Computed values

Ti3Se [#63] by PBEsol (remark: without LO-TO splitting) => highest zone-center phonon frequency 305 cm⁻¹
SnMnSr2O6 [#87], lattice fixed to that of Sr2TiSnO6 by r²SCAN+rVV10 => net magnetic moment 0.30 μB per atom
GdCu4In [F-43m] by r²SCAN => calculated band gap 0.00 eV
V3Se2 [I4/mmm] by rVV10 => volume 17.1 Å³ per atom